First-principles data

crystal & symmetry & case & method & remark & result \\
\hline
Ge7S2Se2Te3 & Cm & Ga incorporated on the Ge sublattice (site 6 of 7), site fraction 1/28 & HSE06 & doubtful: it includes the strain energy of another functional's geometry & substitution energy -0.04 eV \\
lutetium(III) telluride & Fddd & neutral H in an interstitial position, 40-site supercell, μ_Te at the Te-rich limit & HSE06 & doubtful: it includes the strain energy of another functional's geometry & formation energy 1.98 eV \\
LaYGe3 (001) & Cmcm & 8.0 Å slab & r2SCAN & - & work function 3.55 eV \\
Cu3Au-type VPt3 & - & Lu incorporated on the vanadium sublattice, site fraction 1/8 & PBEsol & - & density of states within about 0.4 eV of the Fermi level 0.952 states/eV per atom; spin polarisation near the Fermi level 63.16 %; largest spin moment on one atom 1.449 μB \\
ScInCrWO8 & P3m1 & - & SevenNet-l3i5 (machine-learned potential) & - & volume 18.3 Å³ per atom \\
Mg2HgZn2Se5 & I-4m2 & - & PBEsol & - & lowest optical phonon at the zone centre (negative if imaginary) 28.02 cm⁻¹ \\
Y2CoZn (110) & P4/mmm & 7.2 Å slab & BLYP & - & work function 2.41 eV \\
CuPbF6 & P-1 & neutral Pb vacancy, 32-atom cell & r2SCAN0 & doubtful & calculated widest gap near the Fermi level 2.708 eV \\
CdHg4Se2Te3 & I-4m2 & (100) surface, 6.8 Å film & AM05 & - & ionization energy 4.91 eV \\
ScCuIn (10-10) & P-62m & 19.0 Å slab & LDA & - & work function 3.55 eV \\
SrCa5Mg4 & P4/mmm & Zr incorporated on the Ca sublattice (site 2 of 3), site fraction 1/20 & PBEsol & - & density of states within about 0.4 eV of the Fermi level 0.983 states/eV per atom \\
Ti2CoNi3Al10 & Amm2 & - & r2SCAN+rVV10 & - & density of states within about 0.4 eV of the Fermi level 0.343 states/eV per atom; energy of mixing from TiNi2Al5 and TiCo2Al5 in the I4/mmm structure 0.1 meV/atom \\
CaMgLa2 (110) & P4mm & 13.0 Å slab & BEEF-vdW & doubtful: it includes the strain energy of another functional's geometry & surface energy 0.71 J/m² \\
Ba2Cu3O5 & Immm & - & PBEsol & - & bulk modulus 115 GPa \\
TiWP2 (10-10) & P-3m1 & 11.0 Å slab & HSEsol & - & density of states within about 0.2 eV of the Fermi level 0.542 states/eV per atom \\
Ga4S3Te3 & Cm & 2D sheet, thickness of 2 layers & r2SCAN+D3(BJ) & - & cleavage energy 0.20 J/m² \\
In6Ga2Te6SeS & P1 & - & PET-MAD-S 1.6 (machine-learned potential) & - & shear modulus (Hill average) 17.03 GPa; Young's modulus (Hill average) 44.44 GPa; highest zone-centre vibration of the computed cell 159.3 cm⁻¹; energy of mixing from In3GaTe3Se and In3GaTe3S in the Cm structure 0.034 meV/atom; Poisson's ratio (Hill average) 0.305; longitudinal speed of sound in a polycrystal 3.078 km/s \\
Pt5Se7Te3 & P3m1 & neutral Pt vacancy (site 2 of 5), 45-atom supercell & r2SCAN+D3(BJ) & - & mean outward shift of the defect site's first shell of neighbours 0.099 Å; largest shift of a host atom 0.203 Å \\
Be4SbAsN6 & Cm & - & WC & - & electron effective mass 0.40 electron masses \\
Mn3Ge & I4/mmm & neutral Mn vacancy (site 2 of 2), 32-atom cell, Mn-rich & BLYP & doubtful: it includes the strain energy of another functional's geometry & formation energy 0.37 eV \\
Sr4ZnCdO6 & C2/m & - & MACE-MPA-0 (machine-learned potential) & - & bulk modulus 85 GPa \\
SrYIr4 & F-43m & neutral Y on the Ir site, 24-atom cell, μ_i = μ_i(pure element) & PBEsol & - & formation energy 1.14 eV \\
In3As2Sb (110) & Cmc2_1 & 8.6 Å slab & HISS & - & calculated band gap 1.82 eV \\
TlMnAsI6 & P312 & neutral I vacancy, 27-atom cell, μ_i = μ_i(pure element) & HSE06 & - & formation energy 1.50 eV \\